Calculated properties

[HSE06@PBE] SnPt2S2Se4 (space group C2, monoclinic), sheet, 1 layer thick: valence band maximum below the vacuum level = 6.46 eV